Task: estimate the r2SCAN with HSE06 band edges result for a F-on-O substitution (F_O) in La₂O₆S (C2/c) (8f site at (0.25, 0.49, 0.62)).
Answer: zero-phonon line (ZPL) for hole capture at q = 0 5.77 eV, lattice reorganization energy λ (h⁺ capture, initial q = 0) 1.07 eV, average phonon energy for hole capture in charge state 0 48 meV, lower limit of the Huang-Rhys parameter for hole capture at q = 0 22.2, ΔEb (classical, nonradiative hole capture, q = 0) 5.17 eV and Eem (radiative h⁺ capture, initial charge 0) 4.70 eV

Task: estimate the r2SCAN with HSE06 band edges result for Al on Zr's site in Pb3ZrTi2O9 (Pmm2) (remark: further charges may be stable).
Answer: (0/1-) acceptor level above the valence band 0.45 eV and (0/1-) acceptor level below the conduction band 2.93 eV

Task: estimate the r2SCAN result for Co₄FeMn₃(001) (P4/mmm) (outermost layer Mn, subsurface Co, Mn and Co).
Answer: vacuum work function 3.92 eV

Task: estimate the r2SCAN with HSE06 band edges result for Ca vacancy in Ca3Al2As4 (C2/c) (site 8f at 0.12 0.37 0.98).
Answer: (0/1-) acceptor level above the valence band 0.01 eV, (0/1-) acceptor level below the conduction band 1.72 eV, (1-/2-) double acceptor level above the valence band 0.06 eV and (1-/2-) double acceptor level below the conduction band 1.67 eV

Task: estimate the r2SCAN with HSE06 band edges result for C on O's site in Cd2B2O5 (P-1) (site 2i at 0.27 0.7 0.06).
Answer: unpaired electron count at charge +2 0.00, unpaired electron count at charge +1 1, unpaired electron count at charge 0 2, unpaired electron count at charge -1 1 and unpaired electron count at charge -2 0.00

Task: estimate the r2SCAN+rVV10 with HSE06 band edges result for a Li-on-Cd substitution (Li_Cd) in wurtzite CdS (remark: further charges may be stable).
Answer: (1+/1-) transition level above the valence band 0.23 eV and (1+/1-) transition level below the conduction band 2.00 eV

Task: estimate the r2SCAN+rVV10 with HSE06 band edges result for a La-on-Ca substitution (La_Ca) in Bi₂Ca₂Se₅ (P3̄m1) (Δμ at the growth limit of lowest defect ΔHf).
Answer: defect formation energy at mid-gap 0.24 eV

Task: estimate the r2SCAN result for a chemically disordered alloy of SrN₁.₅O₀.₅ (I4/mmm).
Answer: average magnitude of the local N spin moment (atomic spheres) 0.14 Bohr magnetons

Q: What does HSE06 give for CdSb₂(100) (Pna2₁) (outermost layer CdSb, subsurface 2 Sb, from the bulk band edges)?
A: The IP is 4.73 eV.

Task: estimate the r2SCAN result for the Si-Si pair (Si_Sb–Si_Sb) in zincblende GaSb.
Answer: Eb for (Si_Sb-Si_Sb)²⁻ from Si_Sb¹⁻ + Si_Sb¹⁻ (> 0 is attractive) -0.24 eV

Task: estimate the r2SCAN+rVV10 with HSE06 band edges result for a Sb-on-Ge substitution (Sb_Ge) in CdCu₂GeTe₂Se₂ (C2).
Answer: 300 K emission peak width (FWHM) for capture of a VBM hole by the 0 charge state 0.20 eV

Q: What does r2SCAN give for the (110) surface of Cs2NaInF6 (Fm-3m) (ending in 2 F over Cs2NaInF2, from the bulk band edges)?
A: The IP is 8.75 eV.